{"formula": "GePb₃C₃Sn", "sg": "Pm", "xc": "GGA-PBE", "remark": "doubtful: it includes the strain energy of another functional's geometry", "formation energy per atom [eV per atom]": 1.14}
{"formula": "BiRuFe₂O₆", "sg": "R3", "xc": "GGA-PBEsol", "remark": "doubtful: it includes the strain energy of another functional's geometry", "formation energy per atom [eV per atom]": -1.09}